First-principles data

LDA run on PtCu3As2 in P-4m2 finished: ΔEf = -0.03 eV per atom